{"compound": "interstitial H near the interface of amorphous Al2O3 on β-Ga2O3(-201)", "system": "1.2 Å into the amorphous Al2O3 from interface 2, bonded to 1 O at charge +1, bonded to 1 Ga at charge -1", "method": "hybrid DFT (HSE06)", "remark": "one site in one model; one charge is only metastable; this method missed its lab check", "Fermi-level position of the +1/0 charge-state crossover above the β-Ga2O3 VBM [eV]": 5.87, "transition level below conduction band of β-Ga2O3 (+1/0) [eV]": -1.68, "Fermi level above the amorphous Al2O3 VBM at which charge states +1 and 0 have equal formation energy [eV]": 5.16, "E_C − E_t (+1/0, a-Al2O3) [eV]": 0.28}